Simulation summary

Task: estimate the r2SCAN+U result for NiCa$_2$AsO$_6$ (P2$_1$/m).
Answer: mean local plus induced spin moment per Ni atom 1 Bohr magnetons

Task: estimate the r²SCAN result for Rh$_2$La$_3$Si$_4$ (C2/m).
Answer: interband ε$_2$ at 0.5 eV 63, interband ε$_2$ at 0.75 eV 34, interband ε$_2$ at 1 eV 30, interband ε$_2$ at 1.25 eV 24, interband ε$_2$ at 1.5 eV 17 and interband ε$_2$ at 2 eV 13

Task: estimate the r²SCAN result for SmKP$_2$S$_6$ (P2$_1$).
Answer: n-type DOS effective mass 2.8 m₀, effective density of states in the conduction band at 300 K 1.2e+20 per cm³, energy offset of the second conduction band from the first 0.39 eV, hole effective mass 2.6 m₀, m$_h$* (DOS) 4.8 m₀ and N$_v$ at 300 K 2.6e+20 per cm³

Task: estimate the r²SCAN result for BiErNa$_2$S$_4$ (P2/m).
Answer: energy separation ΔE to the next valence band 0.60 eV

Q: What does r2SCAN shifted to the HSE06 gap give for Hg2ZnS3 (P3m1)?
A: The refractive index n (λ → ∞) is 2.71, the ion-clamped dielectric constant is 7.33, the index of refraction n for 589 nm light is 2.77, the Δn(λ → ∞) is 0.053, the 589 nm birefringence is 0.207 and the energy at which direct absorption first reaches 1 per micrometre is 0.99 eV.

Task: estimate the r²SCAN result for RhYB$_4$ (I4/mmm).
Answer: interband ε$_2$ at 3 eV 11 and interband ε$_2$ at 5 eV 8.1

Q: What does r²SCAN give for CaSnWO6 (P-31c)?
A: The calcium electric field gradient (V$_{zz}$) is 0.23 ×10²¹ V/m², the asymmetry parameter η of the Ca EFG tensor is 0.00, the magnitude of e²qQ/h at the Ca site is 0.226 MHz, the highest pure quadrupole resonance frequency of calcium is 0.048 MHz, the tin electric field gradient (V$_{zz}$) is 3.20 ×10²¹ V/m² and the asymmetry parameter η of the Sn EFG tensor is 0.00.

Task: estimate the r²SCAN result for Sn$_2$In$_3$NiY$_3$ (P$\bar{6}$2m).
Answer: bulk resistivity times mean free path along the axis where the product is largest 31.3 ×10⁻¹⁶ Ω m²

Task: estimate the HSE06 result for PbAc$_2$At$_2$ (R$\bar{3}$m).
Answer: theoretical min. direct gap 0.87 eV, theoretical E$_{gap}$ with SO coupling 0.27 eV and theoretical lowest direct energy gap with spin–orbit effects 0.62 eV

Q: What does HSE06 give for TiRbCsBr$_6$ (P312)?
A: The theoretical min. direct gap is 2.89 eV and the theoretical E$_{gap}$ with SO coupling is 2.82 eV.

Q: What does r2SCAN+rVV10 give for C$_8$H$_6$BrN$_3$O$_2$ (P$\bar{1}$)?
A: The hole band mass in a direction inclined at 12° to [001] is 2.1 m₀, the hole effective mass m$_h$* at 13° from the (100) normal is 2.5 m₀ and the m$_h$* (3° from b*) is 21 m₀.

Q: What does r2SCAN+U shifted to the HSE06 gap give for Mn$_3$NiO$_8$ (R$\bar{3}$m)?
A: The energy at which direct absorption first reaches 1 per micrometre is 2.96 eV, the theoretical excess of the optical onset over the energy gap is 0.17 eV, the energy at which direct absorption first reaches 10 per micrometre is 3.20 eV, the α$_{direct}$ at λ = 589 nm is 0.00 per μm and the ideal solar cell efficiency η (thickness L = 0.5 μm, direct absorption) is 4.9 %.